Calculated properties

## Ga2AlAs3 [P3m1], biaxial ε_∥ = +3%, (0001) plane
GFN1-xTB (tight binding) results
energy relative to the unstrained cell: 14.06 meV/atom
mean in-plane stress, positive in tension: 3.163 GPa

## HgPbO3 [R32], biaxial ε_∥ = -2%, (0001) plane
DFT-PBEsol results
energy relative to the unstrained cell: 7.920 meV/atom
mean in-plane stress, positive in tension: -4.209 GPa

## NaCuO [I4/mmm], biaxial ε_∥ = -2.4%, (001) plane
SevenNet-0 (machine-learned potential) results
energy relative to the unstrained cell: 6.729 meV/atom
mean in-plane stress, positive in tension: -3.033 GPa

## MnFe2Ni2 [I4mm], -1% strain applied along the [001] axis
SevenNet-l3i5 (machine-learned potential) results
energy relative to the unstrained cell: 0.462 meV/atom
uniaxial stress, positive in tension: -1.342 GPa

## Li2TiF6 [P42/mnm], -1.5% uniaxial strain along [100], other dimensions held
DFT-PBE results
energy relative to the unstrained cell: 0.657 meV/atom
uniaxial stress, positive in tension: -1.251 GPa

## CoNiB [Ima2], biaxial ε_∥ = -1.5%, (001) plane
MACE-MPA-0 (machine-learned potential) results
energy relative to the unstrained cell: 4.885 meV/atom
mean in-plane stress, positive in tension: -6.072 GPa

## SrSnO3 [P4/mbm], biaxial ε_∥ = +0.8%, (001) plane
rigid-ion Morse (force field) results
energy relative to the unstrained cell: 1.432 meV/atom
mean in-plane stress, positive in tension: 2.106 GPa

## Zn2HfSnO6 [R3], biaxial ε_∥ = +1%, (0001) plane
MACE-MPA-0 (machine-learned potential) results
energy relative to the unstrained cell: 2.406 meV/atom
mean in-plane stress, positive in tension: 3.204 GPa